Simulation summary

optB88-vdW gives a neutral Zn vacancy (13-fold site) in Pt5Zn6 (Immm) (33-atom cell) a density of states within about 0.4 eV of the Fermi energy of 0.251 states/eV per atom.

r2SCAN predicts that HfC<sub>2</sub> (Cmmm) has a density of states within about 0.4 eV of the Fermi energy of 0.163 states/eV per atom.

BEEF-vdW predicts that europium on the strontium site in AlPt<sub>4</sub>Sr<sub>2</sub>Si<sub>3</sub> (C222) (1 in 6) has a density of states within about 0.4 eV of the Fermi energy of 0.724 states/eV per atom, a spin polarization around the Fermi energy of 25.56 %, a net spin magnetisation per cell of 6.897 μB and a highest spin magnetic moment among all atomic sites of 6.495 μB.

r2SCAN-L gives zinc on the silicon site in A15 W<sub>3</sub>Si (Pm-3n) (1 in 8) a density of states within about 0.4 eV of the Fermi energy of 0.429 states/eV per atom.

rVV10 gives gold on the hafnium site (13-fold site) in Hf<sub>3</sub>Te<sub>2</sub> (I4/mmm) (1 in 15) a density of states within about 0.4 eV of the Fermi energy of 0.571 states/eV per atom.

PBEsol predicts that Au substituting for Pt (next to 11 Pt and 1 Ti) in TiPt8 (I4/mmm) (12.5% Au) has a density of states within about 0.4 eV of the Fermi energy of 0.804 states/eV per atom.

r2SCAN+SOC gives Cu<sub>2</sub>LaGeSi (I4mm) a density of states within about 0.4 eV of the Fermi energy of 0.272 states/eV per atom.

PBEsol gives zirconium on the tungsten site (site 1 of 3) in W<sub>5</sub>Nb<sub>2</sub>C<sub>2</sub>N<sub>5</sub> (P-6m2) (20% Zr) a density of states within about 0.4 eV of the Fermi energy of 0.292 states/eV per atom.

r2SCAN predicts that a neutral missing zinc atom in InZnAg<sub>5</sub> (P4/mmm) (28-atom cell) has a density of states within about 0.4 eV of the Fermi energy of 0.322 states/eV per atom.

r2SCAN gives neutral hydrogen in an interstitial position in W<sub>5</sub>Nb<sub>3</sub> (Im-3m) (32-atom cell) a density of states within about 0.4 eV of the Fermi energy of 0.463 states/eV per atom.

r2SCAN+D3(BJ) gives zinc on the copper site (site 2 of 4) in Cu<sub>3</sub>Pt (R-3m) (16.7% Zn) a density of states within about 0.4 eV of the Fermi energy of 0.333 states/eV per atom.

r2SCAN predicts that nickel on the cobalt site in Pd<sub>2</sub>CoSc<sub>3</sub> (P4/mmm) (1 in 4) has a density of states within about 0.4 eV of the Fermi energy of 0.581 states/eV per atom, a spin polarization around the Fermi energy of 2.73 % and a highest spin magnetic moment among all atomic sites of 1.451 μB.

vdW-DF3-opt1 gives Ga<sub>3</sub>ZnSr (Fmm2) a density of states within about 0.4 eV of the Fermi energy of 0.324 states/eV per atom.

r2SCAN-L gives a neutral Hf vacancy in HfZrCr4 (F-43m) (24-atom cell) a density of states within about 0.4 eV of the Fermi energy of 1.164 states/eV per atom.

BEEF-vdW gives AgPd<sub>2</sub>V (Cmmm) a density of states within about 0.4 eV of the Fermi energy of 0.944 states/eV per atom.

r2SCAN gives a neutral Sb vacancy in Au4GaSnSb2 (I4/mmm) (32-atom cell) a density of states within about 0.4 eV of the Fermi energy of 0.422 states/eV per atom.